Computed values

Calculations on an O atom (bonded to 2 In and 2 Ga; 2.46 Å from the defect) at an O vacancy holding two H (charge +2; as one H on metal and a hydroxyl; the missing O was bonded to 3 In and 1 Ga; nearest metals Ga at 2.0 Å, In at 2.1 Å, In at 2.2 Å, In at 2.4 Å and In at 3.6 Å) in amorphous oxide of In and Ga in the atomic ratio 3:1 with DFT (r2SCAN) (remark: not checked against measurements; a learned potential made the glass; without the cell's charged background, about 0.2 eV higher per unit of positive charge; with the core hole its sign may differ) yield an initial-state O 1s binding-energy shift (relative to its element's mean in the defect-free film) of 0.20 eV and an initial-state O 1s binding-energy shift (relative to the same atom without the defect) of 0.38 eV.
Calculations on Cd-doped GaP (F-43m, 6.25% of Ga sites substituted, 1.5×10²¹ cm⁻³) (periodic dopants in charge state q = 0, undoped lattice parameters from r2SCAN, w/o SOC) with DFT (r2SCAN) (remark: the same calculation in HSE06 missed its lab check) yield an optical effective mass (undoped host with as many holes in rigid bands) of 0.483 m_e and a unscreened plasma energy (undoped host with as many holes in rigid bands) of 2.10 eV.
With optB88-vdW//rev-vdW-DF2, we obtain for the dissociation of CH2* into CH* and H* on the Si-terminated HfSi(210) surface (lattice parameters b < c < a) (remark: not checked against measurements) a reaction energy (each species adsorbed separately) of 0.25 eV.
With r2SCAN molecular dynamics, we obtain for one impact of a neutral 75 eV Ar atom on Si(100)-(2×1), with one Br on each dimer atom (incident along the normal, aimed at a point 0.1 Å from the highest Si atom, on a line that passes 0.77 Å from Br 2.1 Å above the top and 0.10 Å from Si at the top, slab at 0 K) (remark: not checked against measurements; the total energy wasn't well conserved; one trajectory, not a mean) a kinetic energy of the reflected Ar of 3.51 eV, a share of its energy that the reflected Ar keeps of 4.7 %, a kinetic energy of the Br ejected from the front of 7.74 eV, a kinetic energy of the SiBr ejected from the front of 1.14 eV and a rotational and vibrational kinetic energy of the SiBr ejected from the front (as it comes clear) of 1.06 eV.
Calculations on splitting of CCHCH2CHCCHCHCO* into co-products CHCHCCHCH2CHC* and CO* on the (111) face of platinum with harmonic transition-state theory on rev-vdW-DF2 (remark: this method missed its lab check on barriers) yield a log10 of the forward rate constant in s⁻¹ (200 °C) of 5.9, a log10 of the forward rate constant in s⁻¹ (300 °C) of 7.4, a log10 of the forward rate constant in s⁻¹ (400 °C) of 8.4 and a log10 of the backward rate constant in s⁻¹ (300 °C, per site at unit coverages) of 1.1.
With CCSD(T)//ωB97X-D3(BJ), we obtain for the gas-phase ligand exchange SiH2I2 + SiF4 → SiHFI2 + SiHF3 (remark: not checked against measurements; its basis overbinds saddles with such heavy atoms, so the barrier is probably too low) an activation enthalpy at 298 K (from separated reactants, singlet path) of 184.9 kJ/mol.
Calculations on an In atom (with a share of the trapped electrons; neighbours O at 2.08, 2.15 and 2.16 Å; nearest metal Zn at 2.74 Å; 1.78 Å from the defect) at an O vacancy with one H 4.2 Å away (charge -1; as H on metal; the missing O was bonded to 1 In and 2 Ga; the metals nearest to the vacant site are Zn at 1.7 Å, In at 1.8 Å, In at 2.3 Å, In at 2.4 Å and Ga at 3.5 Å) in a-In–Ga–Zn–O with cation ratio In:Ga:Zn = 4:1:1 with HSE06 ΔSCF on r2SCAN geometries (remark: not checked against measurements; a learned potential made the glass; metals trap two of the electrons, and in HSE06 such forms are almost never as stable as charge +1; without the cell's charged background, about 0.2 eV higher per unit of positive charge) yield a core-level In 3d binding-energy shift (relative to its element's mean in the defect-free film) of 0.07 eV.
Calculations on a pair made of La on the Hf site and a vacancy on the O sublattice in hafnium zirconate (HfZrO4) (Pc) (polar orthorhombic phase, Hf and Zr in alternate (001) planes, charge -2, spin 1/2, on the O site with 2 Hf and 1 Zr at a mean 2.11 Å, about C1 symmetry, nucleus: Zr with 6 O at 2.05 to 2.38 Å, 5.06 Å from the atom with the most spin) with DD-PBE0 on HSE06 geometries (remark: hardly checked against measurements for such a metal; much of the isotropic part may be the PAW potential's error; the isotropic part is numerically unsure by about 3 MHz; the orbital term is left out, and may be large; the isotropic part lacks core polarization) yield an isotropic ⁹¹Zr hyperfine coupling a of 19.1 MHz.
Calculations on the reaction B-O + H2S → B-SH + H-O of one molecule with one B-O bond in Si28B6P4O75 model of BPSG with three B and two P for every 14 Si (one reaction site chosen for a low transition state: 1.37 Å bond, attacked B 3-fold coordinated by O, leaving O linked to 1 B and 1 Si at 127° from the bond) with transition-state theory on r2SCAN+rVV10 (remark: not checked against measurements; the glass is a bond-switching model; may be several orders of magnitude too high; no tunnelling or back reaction) yield a log10 of the rate constant in s⁻¹ (once the molecule is beside the bond, 25 °C) of -6.4 and a log10 of the rate per bond in s⁻¹ (in equilibrium with the gas at 1 bar, 25 °C) of -12.7.
With r2SCAN ΔSCF, we obtain for a pair made of Sb on the Si site and the O interstitial in zinc-blende SiGe (an ordered alloy, charge -1, atom: Ge with 3 Si at 2.37 to 2.39 Å, 1 Sb at 2.63 Å and 1 O at 2.93 Å, 2.6 Å from the defect) (remark: such values missed their lab check; one k-point can split like atoms by about 0.3 eV) a core-level Ge 2p binding-energy shift (relative to the perfect crystal) of -0.20 eV, an initial-state part of the Ge 2p shift (relative to the perfect crystal) of -0.15 eV and a final-state (screening) part of the Ge 2p shift (relative to the perfect crystal) of -0.05 eV.
Calculations on the aqueous cleavage of the Si-Si bond of SiH2-SiH2 in the ring SiH2(SiH2)4 (a cluster model of amorphous silicon) by HF (1 M etchant, +3 explicit H2O, direct reaction, no adduct formed) with ωB97M-V/C-PCM//B3LYP-D4 (remark: this method missed its lab check; the change with temperature is unreliable) yield a log10 of the Eyring rate per bond in s⁻¹ (80 °C, 1 mol/L of etchant) of -5.6.
Calculations on Cr(C2H8N2)(OH)(H2O)3²⁺ (aq) (octahedral, quartet, ligand bound by 2 amine N; ligand, in any protonation state: ethylenediamine) with B3LYP-D4/C-PCM with no outer waters yield a highest harmonic wavenumber of 3806 cm-1.
Calculations on MeCp adsorbed on Al-terminated D023-ZrAl3(110) with optB88-vdW//rev-vdW-DF2 (remark: the same calculation in rev-vdW-DF2 missed its lab check) yield a formation energy (against CH4(g) and H2(g)) of 5.22 eV.
With r2SCAN+rVV10, we obtain for the band of the O-H stretch of weakly hydrogen-bonded OH bonded to Si (2 modes per cell) at the reacting site before the step O-Ru(C5H5)* + HCOOH → O-Ru(O2CH)* + CpH (earlier: RuCp2 binds at O-H and loses Cp as CpH) on α-cristobalite SiO2(101) surface with 4.9 single silanol groups per nm² (A_cell = 1.6 nm²) (remark: such values missed their lab check in r2SCAN+rVV10; rough for a hydrogen-bonded group) an anharmonic wavenumber (Morse estimate) of 3480 cm-1.
With DFT (r2SCAN), we obtain for Sc on the Ti site in dititanium nitride (Ti2N) (P42/mnm) (remark: not checked against measurements) a solution energy (against bulk Sc and bulk Ti) of 0.45 eV.
Calculations on the gas-phase ligand exchange Ir(acac)(cod) + AlCl3 → Ir(cod)Cl + Al(acac)Cl2 (acac: acetylacetonate, cod: 1,5-cyclooctadiene) with transition-state theory with Eckart tunneling on PW6B95-D3(BJ)//ωB97X-D3(BJ) (remark: not checked against measurements; a lower saddle may exist; overstated, as the saddle lies below the reactants) yield a log10 of the rate constant in cm³ molecule⁻¹ s⁻¹ (100 °C, high-pressure limit) of -12.7, a log10 of the rate constant in cm³ molecule⁻¹ s⁻¹ (200 °C, high-pressure limit) of -13.3, a log10 of the rate constant in cm³ molecule⁻¹ s⁻¹ (300 °C, high-pressure limit) of -13.7 and a log10 of the rate constant in cm³ molecule⁻¹ s⁻¹ (400 °C, high-pressure limit) of -13.9.
Calculations on Sc on the In site in InAlP2 (P-4m2) with DFT (r2SCAN) yield a Bader charge of the Sc atom (defect charge 0) of 1.73 e.
Calculations on a surface O atom (bonded to 2 Hf; 0.1 Å below the adsorbate-free surface's top heavy atom) beside intact adsorbed SiMe3(NHSiMe3) on clean m-HfO2(001) (adsorption density 0.95 nm⁻²) with r2SCAN ΔSCF on r2SCAN+rVV10 geometries (remark: its lab check passed, but had no case like this; the surface is metastable, as it has a lower form; at best metastable, as a reacted form is lower; a bond of the surface opens) yield a core-level O 1s binding energy (from the vacuum level of the adsorbate-free surface, calibrated to one measured line) of 534.92 eV, a core-level O 1s binding-energy shift (relative to the substrate's own line) of -1.13 eV, an initial-state part of the O 1s shift (relative to the substrate's own line) of -1.13 eV and a final-state (screening) part of the O 1s shift (relative to the substrate's own line) of 0.00 eV.
With DFT (r2SCAN), we obtain for a Ga atom (bonded to 4 O; 3.77 Å from the defect) at an O vacancy (charge 0; the missing O was bonded to 1 Ga and 2 Zn; nearest metals Zn at 1.3 Å, Ga at 1.6 Å, Zn at 1.7 Å, Zn at 3.4 Å and Ga at 3.5 Å) in amorphous Ga-Zn oxide (Ga:Zn = 1:2) (remark: such values missed their lab check; a learned potential made the glass; the sign means little, as η is near 1) a quadrupole coupling C_Q of ⁷¹Ga of 10.2 MHz and a field-gradient asymmetry η of 0.92.
Calculations on Cr on Zn's site in zinc-blende ZnSe (F-43m) (net spin 4 μB at charge 0 and 5 μB at charge -1) with HISS (remark: such values missed their lab check) yield a vertical emission energy if radiative (electron capture at charge 0) of 0.18 eV, a vertical photoionization energy (electron release from charge -1) of 0.63 eV, a vertical emission energy if radiative (hole capture at charge -1) of 2.23 eV and a vertical photoionization energy (hole release from charge 0) of 2.68 eV.
Calculations on Mg on the Si site in beta-trisilicon tetranitride (uncharged, 2 unpaired e⁻) with r2SCAN + T-matrix (remark: not checked against measurements; leaves out scattering by the defect's spin or reorientation; this method makes the pure crystal's conductivity far too high; the force constants are rough; sensitive to a small gap between the defect's levels) yield a lowest resonant phonon-scattering frequency (sharp or broad, from the scattering phase shifts) of 5.4 THz.
Calculations on a pair made of Mg on the Ga site and a vacancy on the P sublattice in 3C-gallium(III) phosphide (charge -3, spin 1/2, about Cs symmetry, nucleus: P with 4 Ga at 2.33 to 2.43 Å, 2.43 Å from the atom with the most spin, mean of 2 alike) with r2SCAN on HSE06 geometries (remark: the isotropic part lacks core polarization) yield an isotropic ³¹P hyperfine coupling a of 66.2 MHz and an axial ³¹P hyperfine coupling b (A∥ = a + 2b) of 7.11 MHz.
With DFT (r2SCAN), we obtain for an O atom (bonded to 2 Ga and 1 Zn; 3.10 Å from the defect) (the lower in coupling of 2 such) at an O vacancy (charge 0; the missing O was bonded to 1 Ga and 3 Zn; nearest metals Zn at 1.4 Å, Zn at 1.8 Å, Zn at 2.1 Å, Ga at 2.2 Å and Ga at 3.5 Å) in amorphous oxide of Ga and Zn in the atomic ratio 1:1 (remark: such values missed their lab check; a learned potential made the glass; the sign means little, as η is near 1) a quadrupole coupling C_Q of ¹⁷O of 5.29 MHz and a field-gradient asymmetry η of 0.90.
With optB86b-vdW on r2SCAN geometries, we obtain for Cr migration by the vacancy mechanism in CoSi2 (Fm-3m) (on Co's site, paired with a vacancy of Co) a magnetic moment of Cr (in the lowest state) of 0 μB.